## Ge (P63/mmc), interstitial Na at the I3 (T2) stacking fault on (0001), charge +1
PBEsol on rescaled r2SCAN geometries (VASP) results
remark: not checked against measurements
E_seg at the lowest-energy site in or beside the fault (negative means bound): 0.017 eV

## amorphous In-Ga-Zn oxide (In:Ga:Zn = 1:1:4), H atom (neighbours Zn at 1.68 Å (which has 3 O), In at 1.83 Å (4 O); nearest O at 2.25 and 2.56 Å) at interstitial H (charge -1; as H on metal; nearest metals Zn at 1.7 Å, In at 1.8 Å, Zn at 2.6 Å, Ga at 3.2 Å and Zn at 3.2 Å)
LAK on r2SCAN geometries results
remark: such values missed their lab check, which had only other elements; a learned potential made the glass; usually not the lowest form at this charge
NQCC C_Q for ²H: -0.044 MHz
electric field gradient asymmetry parameter: 0.82

## gas-phase dissociative ionization e⁻ + Me2S2 → CH3SSCH2⁺ (rearranged) + H + 2 e⁻, parent molecule: dimethyl disulfide
r2SCAN-D4//ωB97X-D3(BJ) results
remark: not checked against measurements
thermochemical onset at 0 K: 10.74 eV

## interstitial O2 in amorphous In-Zn-O (In:Zn = 1:1), averaged over sites neighbouring voids
r²SCAN results
remark: a learned potential made the glass; not checked against measurements, and a related check on crystals missed; the sites that gave a value needn't be typical
trap depth E_c − E_t (0/−): 0.24 eV